HSE06 run on beta-gallium oxide, Fe-C pair (Fe_Ga–C_O), energetically preferred configuration in each charge state (remark: the supercell may bias an open shell's anisotropy; not checked against measurements) finished: minimum eigenvalue of the elastic dipole tensor P(q = -1), electron chemical potential at the VBM (positive for a defect that expands the host) = 4.1 eV, intermediate principal value of the force dipole tensor (elastic dipole, positive for dilation of the crystal) in the -1 charge state, EF at the valence band top = 8.7 eV, largest eigenvalue of the defect force-dipole tensor at charge -1, with the Fermi level at the valence band edge (positive when the defect expands the lattice) = 10.8 eV
r2SCAN run on cubic indium oxide, vacancy-Ga pair (V_In–Ga_In), energetically preferred configuration in each charge state (remark: not checked against measurements) finished: minimum eigenvalue of the elastic dipole tensor P(q = -1), electron chemical potential at the VBM (positive for a defect that expands the host) = -15.5 eV, intermediate principal value of the force dipole tensor (elastic dipole, positive for dilation of the crystal) in the -1 charge state, EF at the valence band top = -7.6 eV, largest eigenvalue of the defect force-dipole tensor at charge -1, with the Fermi level at the valence band edge (positive when the defect expands the lattice) = -4.8 eV
HSE06 run on gallium antimonide, O incorporated on the Sb sublattice (O_Sb), energetically preferred configuration in each charge state (remark: not checked against measurements) finished: minimum eigenvalue of the elastic dipole tensor P(q = +1), electron chemical potential at the VBM (positive for a defect that expands the host) = -11.8 eV, intermediate principal value of the force dipole tensor (elastic dipole, positive for dilation of the crystal) in the +1 charge state, EF at the valence band top = -11.8 eV, largest eigenvalue of the defect force-dipole tensor at charge +1, with the Fermi level at the valence band edge (positive when the defect expands the lattice) = 1.4 eV
HSE06 run on zinc selenide, Ti incorporated on the Zn sublattice (Ti_Zn), energetically preferred configuration in each charge state (remark: not checked against measurements) finished: minimum eigenvalue of the elastic dipole tensor P(q = +1), electron chemical potential at the VBM (positive for a defect that expands the host) = 3.3 eV, intermediate principal value of the force dipole tensor (elastic dipole, positive for dilation of the crystal) in the +1 charge state, EF at the valence band top = 3.3 eV, largest eigenvalue of the defect force-dipole tensor at charge +1, with the Fermi level at the valence band edge (positive when the defect expands the lattice) = 4.1 eV
DD-r2SCAN run on wurtzite ZnO (space group P63mc), Ag on Zn's site next to Li on Zn's site, in its lowest form at each charge (remark: the pair may not be bound; not checked against measurements) finished: minimum eigenvalue of the elastic dipole tensor P(q = -2), electron chemical potential at the VBM (positive for a defect that expands the host) = 3.3 eV, intermediate principal value of the force dipole tensor (elastic dipole, positive for dilation of the crystal) in the -2 charge state, EF at the valence band top = 3.4 eV, largest eigenvalue of the defect force-dipole tensor at charge -2, with the Fermi level at the valence band edge (positive when the defect expands the lattice) = 4.0 eV
HSEsol run on rhombohedral perovskite lanthanum aluminate, H-Ca pair (Hᵢ–Ca_La), energetically preferred configuration in each charge state (remark: rough, as the host's stress is far from linear; the pair may not be bound; not checked against measurements) finished: minimum eigenvalue of the elastic dipole tensor P(q = -2), electron chemical potential at the VBM (positive for a defect that expands the host) = -4.9 eV, intermediate principal value of the force dipole tensor (elastic dipole, positive for dilation of the crystal) in the -2 charge state, EF at the valence band top = 10.8 eV, largest eigenvalue of the defect force-dipole tensor at charge -2, with the Fermi level at the valence band edge (positive when the defect expands the lattice) = 13.3 eV
r2SCAN run on sinoite (disilicon dinitride oxide), S interstitial (Sᵢ), most stable configuration on the diffusion path (remark: not checked against measurements) finished: minimum eigenvalue of the elastic dipole tensor P(q = -2), electron chemical potential at the VBM (positive for a defect that expands the host) = 7.5 eV, intermediate principal value of the force dipole tensor (elastic dipole, positive for dilation of the crystal) in the -2 charge state, EF at the valence band top = 16.0 eV, largest eigenvalue of the defect force-dipole tensor at charge -2, with the Fermi level at the valence band edge (positive when the defect expands the lattice) = 26.2 eV
r2SCAN run on alpha-beryllium oxide, Li interstitial (Liᵢ), most stable configuration on the diffusion path (remark: not checked against measurements) finished: minimum eigenvalue of the elastic dipole tensor P(q = +1), electron chemical potential at the VBM (positive for a defect that expands the host) = 5.9 eV, intermediate principal value of the force dipole tensor (elastic dipole, positive for dilation of the crystal) in the +1 charge state, EF at the valence band top = 5.9 eV, largest eigenvalue of the defect force-dipole tensor at charge +1, with the Fermi level at the valence band edge (positive when the defect expands the lattice) = 9.8 eV